Simulation summary

formula & space group & system & theory & volume [Å³ per atom] \\
\hline
Bi$_{2}$MgO$_{6}$ & P4$_{2}$/mnm & (001) biaxial strain, ε = +0.5% & AM05 & 13.1 \\
MoTi$_{3}$ & Amm2 & - & OFR2 & 16.4 \\
AsBiO₈Ta₂ & P1̄ & - & DFT (r2SCAN) & 13.5 \\
D03 AlFe$_{3}$ & - & - & TM & 11.4 \\
LiCa & Pm$\bar{3}$m & - & SevenNet-0 (machine-learned potential) & 31.3 \\
AlCsTe$_{2}$ & C2/c & - & PET-OMAD-S (machine-learned potential) & 39.4 \\
RbOsF6 & R-3m & - & MS-B86bl & 19.7 \\
CsLuSe2 & P63/mmc & - & MACE-MPA-0 (machine-learned potential) & 31.8 \\
CuPd$_{2}$Mg$_{6}$ & P$\bar{3}$m1 & - & HISS & 17.7 \\
V$_{2}$Mo$_{4}$C$_{3}$ & P31m & - & optB88-vdW & 12.1 \\
Heusler SnPd$_{2}$Zr & - & - & DFT (PBEsol) & 17.5 \\
Si$_{3}$Ge$_{2}$Sn & I$\bar{4}$m2 & at 3 GPa & DFT (r2SCAN) & 22.3 \\